In5La3 [Cmcm], gallium at the indium position (GaIn) (site 2 of 3), 10% Ga by DFT-HSE06 -> average DOS within approximately ±0.4 eV of the Fermi level 0.580 states/eV per atom
MoRu3Ti4 [P4/mmm] by v2-sregTM -> average DOS within approximately ±0.4 eV of the Fermi level 0.574 states/eV per atom
Ni4RhTa [F-43m] by MS2 -> average DOS within approximately ±0.4 eV of the Fermi level 0.943 states/eV per atom
L12-ordered Au3Cu, hafnium at the gold position (HfAu), 3.7% Hf by DFT-HSE06 -> average DOS within approximately ±0.4 eV of the Fermi level 0.249 states/eV per atom
Ta4NbMo2 [Cmmm] by DFT-HSE06 -> average DOS within approximately ±0.4 eV of the Fermi level 0.658 states/eV per atom, modulus of rigidity (Hill average) 48.85 GPa, Young's modulus (Voigt–Reuss–Hill average) 136.3 GPa, maximum zone-centre vibrational frequency of the computational cell 322.2 1/cm, excess enthalpy over a mechanical mixture of P6/mmm Ta4Nb3 and P6/mmm Ta4Mo3 -9.082 meV per atom, isotropic Poisson ratio (VRH) 0.395
AgF4Mg [P21/c] by TASK -> average DOS within approximately ±0.4 eV of the Fermi level 0.296 states/eV per atom
Hf6Zr2N [Fm-3m] by vdW-DF3-opt1 -> average DOS within approximately ±0.4 eV of the Fermi level 1.084 states/eV per atom
AlC3Hf4 [P63/mmc] by DFT-PBEsol -> average DOS within approximately ±0.4 eV of the Fermi level 0.216 states/eV per atom, modulus of rigidity (Hill average) 140.1 GPa, Young's modulus (Voigt–Reuss–Hill average) 332.8 GPa, C11 387.1 GPa, C12 85.19 GPa, C13 85.06 GPa
Ag3AuSn4 [Cmce] by rMS-RPBEl -> average DOS within approximately ±0.4 eV of the Fermi level 0.349 states/eV per atom
gersdorffite (nickel sulfarsenide) [P213], neutral sulfur vacancy (VS), 24-atom cell by DFT (LDA) -> average DOS within approximately ±0.4 eV of the Fermi level 0.486 states/eV per atom
Mo2Se6Sn [Cm] by vdW-DF-cx -> average DOS within approximately ±0.4 eV of the Fermi level 0.334 states/eV per atom
PtSi2Ti [Pmn21] by DFT-r2SCAN -> average DOS within approximately ±0.4 eV of the Fermi level 0.430 states/eV per atom
GaRh2V [I4/mmm] by DFT-r2SCAN -> average DOS within approximately ±0.4 eV of the Fermi level 0.617 states/eV per atom, spin polarization ratio near the Fermi energy 46.47 %, maximum site-projected spin moment 0.860 Bohr magnetons
TiOBr [Pmmn], Cl substituting for Br, 1 in 8 by r2SCAN+D3(BJ) (remark: doubtful: the average over energy may be far from the value at the Fermi level itself, and can even change the other way) -> average DOS within approximately ±0.4 eV of the Fermi level 0.470 states/eV per atom
Se6Sn2Ta, neutral antisite selenium on the tin sublattice (SeSn) in a sheet, 27-atom cell by vdW-DF3-opt2 -> average DOS within approximately ±0.4 eV of the Fermi level 0.301 states/eV per atom
CGe5Si4Sn2 [R3], neutral silicon vacancy (VSi) (next to 4 Ge), 24-atom cell by DFT-PBEsol -> average DOS within approximately ±0.4 eV of the Fermi level 0.254 states/eV per atom